Task: estimate the r2SCAN result for C solute at an interstitial site of the Σ27 (1 4̄ 1)/(1̄1 4̄ 5) asymmetric boundary in fcc Cu, 35.4° (65 sites prescreened with a machine-learned potential, this one at rank 2 from the most stable, 1.23 solute atoms per square nanometre) (remark: not checked against measurements).
Answer: solute energy relative to that at its most favourable site in bulk Cu (negative values indicate a segregation tendency) -0.96 eV